compound; symmetry; theory; result
thallium metaniobate; Fd-3m; r2SCAN; "D_calc 7.55 g/cm³; energy of cohesion 5.73 eV/atom"
NaW₃Te₃; C2/m; r2SCAN+rVV10; "D_calc 8.66 g/cm³; energy relative to competing phases 38 meV per atom; energy of cohesion 5.09 eV/atom"
NiSi(BO₃)₂; R-3; r2SCAN+U; "D_calc 4.20 g/cm³; energy relative to competing phases 47 meV per atom"
Cr₂TiO₇; C2; r2SCAN+U; "D_calc 3.15 g/cm³; energy relative to competing phases 139 meV per atom; DOS at the Fermi level 0.02 per eV per atom"